DFT results

Calculations on the post-reactive complex for ScBr3 + AlI3 → ScBr2I + AlBrI2 (ligand exchange, gas phase) (singlet) with PBE0-D3(BJ)//ωB97X-D3(BJ) (remark: not checked against measurements) yield a H(298 K) − ΣH(free reactants, 298 K) of -151.9 kJ mol⁻¹.

Calculations on gaseous FeF (name: iron monofluoride) with binary-encounter-Bethe (BEB) theory on Hartree-Fock orbitals with an ωB97M-V threshold (remark: not checked against measurements; Hartree-Fock's electronic state may differ from DFT's; a ground state's spin is unsure) yield a ⟨σ_ion v⟩ for Maxwellian electrons at kT_e = 2 eV of 2.9e-16 m³/s, a ⟨σ_ion v⟩ for Maxwellian electrons at kT_e = 3 eV of 1.6e-15 m³/s, a ⟨σ_ion v⟩ for Maxwellian electrons at kT_e = 5 eV of 7.6e-15 m³/s and a ⟨σ_ion v⟩ for Maxwellian electrons at kT_e = 10 eV of 3.2e-14 m³/s.

With RPBE//r2SCAN+rVV10, we obtain for the reaction Ge2H6(g) → Ge2H5* + H* (dissociative adsorption) at neighbouring atoms of two dimers in one row (bare Si and bare Si) on otherwise H-terminated Si(001)-(2×1) (2.36 nm² cell) (remark: not checked against measurements) an adsorption energy prior to reaction, negative for binding of 0.33 eV and an energy of reaction, from isolated reactants to product of -2.16 eV.

With r²SCAN, we obtain for a Zn atom (neighbours O at 1.93, 1.99 and 2.09 Å; H at 1.68 Å; nearest metal Ga at 3.09 Å; 1.68 Å from the defect) at interstitial H (charge -1; as H on metal; nearest metals Zn at 1.7 Å, Ga at 1.7 Å, Zn at 2.7 Å, Ga at 3.2 Å and Ga at 3.2 Å) in amorphous InGaZnO4 (remark: such values missed their lab check; a learned potential made the glass; usually not the lowest form at this charge; the sign means little, as η is near 1) a C_Q(⁶⁷Zn) of -15.5 MHz and a quadrupolar asymmetry of 0.97.

With rev-vdW-DF2, we obtain for adsorbed cyclo-CH2CH2CH2CHCH on the (211) surface of rhodium a ZPE change on adsorption of -0.02 eV, a net QTAIM charge on the adsorbate of -0.09 e, an adsorption-induced work function shift Δφ for a surface area of 1.07 nm² per adsorbate of -0.63 eV and a harmonic ν_max of the adsorbate of 3048 cm^-1.

With HSE06, we obtain for an O atom (bonded to 2 Si at 1.59 to 1.61 Å with an angle of 134°; 4.1 Å from the defect's centre; 0.7 Å into the amorphous SiO2 from the interface) at an O vacancy (charge 0; 2.7 Å into the amorphous SiO2 from the interface) in a stack of SiO2 on Si3N4 (remark: one small model of the interface) a ground-state intrinsic atomic orbital (IAO) charge on the oxygen atom of -0.93 e.

Calculations on a Se atom (bonded to 4 Mo of the surface) of reacted H2Se (split into Se (on Mo) and 2 × H (on Mo)) on bare Mo(110) slab (coverage 0.89 per nm²) with PBEsol ΔSCF on r2SCAN+rVV10 geometries (remark: not checked against measurements; other products may be lower) yield a XPS chemical shift of Se 3d5/2 vs. Se bonded to 2 H in H2Se(g) (adsorbate-free surface work function added) of -3.43 eV.

Calculations on AlH(CH3)F(a) → AlHF(a) + CH3(a), IrAl(110), Al/Ir termination with r2SCAN+rVV10//rev-vdW-DF2 (remark: the same calculation in rev-vdW-DF2 missed its lab check; a bond is so stretched that an adsorbate may be little more than its pieces) yield an activation energy (Ea) relative to the adsorbed reactant state of 0.92 eV.

With scalar-relativistic CCSD(T), we obtain for an isolated pair of neutral Sb and W atoms (lowest electronic state found, relative to the separate atoms) (remark: not checked against measurements) an interaction energy at a separation of 1 Å of 291.3 eV.

With HSE06 on r2SCAN geometries, we obtain for an O atom (neighbours Ga at 1.84 Å (which has 3 O), Ga at 1.88 Å (4 O), In at 2.10 Å (5 O); 3.09 Å from the defect) at an O vacancy (charge +1; the missing O was bonded to 3 Ga; nearest metals Ga at 1.8 Å, Ga at 2.5 Å, Ga at 2.7 Å, In at 3.0 Å and Ga at 3.3 Å) in non-crystalline In-Ga oxide of metal composition In:Ga = 1:1 (remark: not checked against measurements; a learned potential made the glass; it may ionize in a larger cell; this form is never the stable one in HSE06) an oxygen-17 isotropic hyperfine coupling (HFC) of -91.0 MHz, a principal ¹⁷O hyperfine coupling constant of smallest magnitude of -83.0 MHz, an intermediate-magnitude principal component of the oxygen-17 hyperfine interaction of -84.0 MHz and a largest-magnitude ¹⁷O A-tensor principal component of -105 MHz.

With PBEsol, we obtain for Bi-doped polar orthorhombic Hf0.5Zr0.5O2 (Pca2₁) with Bi on 18.8% of cation sites and charge-compensating vacancies on 4.69% of O sites (stress-free, one quasi-random Hf13Zr13Bi6O61 cell, single domain, axis 1 the long one and 3 along the polarization as counted from fluorite) (remark: not checked against measurements; the polar phase is strongly distorted) a C11 of 308 GPa, a C22 of 277 GPa, a C33 of 310 GPa, a C23 of 121 GPa, a C13 of 103 GPa and a C12 of 132 GPa.

With optB86b-vdW on r2SCAN geometries, we obtain for W on Hf's site in HfN (space group Fm-3m) (remark: not checked against measurements) a solution energy of W relative to bulk W and bulk Hf of 3.55 eV.